With rev-vdW-DF2//r²SCAN+rVV10, we obtain for (1-ethyl-1,4-cyclohexadiene)(ethylbenzene)ruthenium adsorbed on amorphous SiO2 with 4.1 OH per nm² (1.45 nm² cell) (remark: not checked against measurements; one patch of a glass that a learned potential made; the reference surface relaxed to a lower form; the slab has a lower form) a molecular ΔE$_{ads}$ (negative for binding) of -1.13 eV.
Calculations on a full inhibitor layer of methanethiol (bound by MeSH + NH2* → CH3S* + NH3) on amorphous Si$_3$N$_4$ surface with 4.3 NH$_2$ nm⁻² and 4.3 NH nm⁻² (1.16 nm² cell, 3.4 molecules per nm²) with ωB97M-V//r²SCAN+rVV10 (remark: r2SCAN+rVV10 missed its lab check on layers' densities and losses; one patch of a glass that a learned potential made; the slab has a lower form; this layer may not form) yield a reaction energy per molecule, averaged over the layer of -0.10 eV and a ΔE$_{rxn}$ for re-adsorbing the most weakly bound molecule of 0.01 eV.